First-principles data

compound, system, method, Co–C distance (bond broken in the reaction) [Å], Co-C Mayer bond order (bond broken by the reaction), Si–Cl distance (bond broken in the reaction) [Å], Si-Cl Mayer bond order (bond broken by the reaction), Co–Cl distance (bond formed in the reaction) [Å], Mayer bond index of the Co-Cl bond that the reaction creates
intermediate complex in the ligand exchange Co(CH2CHCH2)(CO)3 + SiCl4 → CoCl(CO)3 + SiCl3CH2CHCH2 in the gas phase, "singlet, whose only reacting bonds are the old Co-C and the new Co-Cl", ωB97X-D3(BJ), 2.06, 0.97, 2.77, 0.19, 2.24, 0.90